Computed values

crystal; space group; method; effective electron mass in the b direction [m_0]; conduction-band effective mass at 18° from [101] [m_0]; conduction-band effective mass at 11° from [10−1] [m_0]
Ge3Cl5F; Cm; r²SCAN+rVV10; 0.31; 4.9; 8.2